When cubic Ag₃CaMn₄O₁₂ [Im3̄] is calculated with DFT-PBE, the net magnetic moment μ is 0.45 Bohr magnetons per atom. We ran DFT-r2SCAN on tetragonal Ni₄CuZnSi₂ [P4/mmm] and found that its net magnetic moment μ is 0.00 Bohr magnetons per atom. We ran DFT-PBE on tetragonal YIr₄B₄ [P4₂/nmc] and found that its net magnetic moment μ is 0.00 Bohr magnetons per atom. We ran r2SCAN+rVV10 on monoclinic H₄POCl [Cm] and found that its net magnetic moment μ is 0.00 Bohr magnetons per atom. When trigonal Ra₂TiReO₆ [P3̄m1] is calculated with r2SCAN+U, the net magnetic moment μ is 0.00 Bohr magnetons per atom. We ran r2SCAN+U on cubic Cs₂Co₂O₅ [P4̄3m] and found that its net magnetic moment μ is 0.00 Bohr magnetons per atom. When tetragonal LiBaInAs₂ [I4̄m2] is calculated with r2SCAN+rVV10, the net magnetic moment μ is 0.00 Bohr magnetons per atom. We ran DFT-PBE on orthorhombic TaW [Pnma] and found that its net magnetic moment μ is 0.00 Bohr magnetons per atom. When monoclinic WCo₂Pd₂ [C2/m] is calculated with DFT-r2SCAN, the net magnetic moment μ is 0.00 Bohr magnetons per atom. We ran r2SCAN+U on monoclinic iron sesquioxide [C2] and found that its net magnetic moment μ is 0.00 Bohr magnetons per atom. When Fe2O3 (maghemite (γ)) is measured, the saturation moment per atom is 0.486 μB (0 K). When triclinic ordered MnW₀.₅Mo₀.₅O₃ [P1] is calculated with r2SCAN+U, the net magnetic moment μ is 0.60 Bohr magnetons per atom. When TaMnPt2Sn2 [P-4m2] is calculated with DFT-r2SCAN, the net magnetic moment μ is 0.67 Bohr magnetons per atom. We ran r2SCAN+rVV10 on kieserite-type CoSO₄·H₂O and found that its net magnetic moment μ is 0.00 Bohr magnetons per atom. When CsSrCuC4 [Cm] is calculated with DFT-r2SCAN, the net magnetic moment μ is 0.00 Bohr magnetons per atom. When tetragonal Sc₃Ru₂Ag₃Zn₄ [P4/mmm] is calculated with DFT-r2SCAN, the net magnetic moment μ is 0.00 Bohr magnetons per atom. We ran DFT-PBE on orthorhombic LiGaF₄ [C222₁] and found that its net magnetic moment μ is 0.00 Bohr magnetons per atom.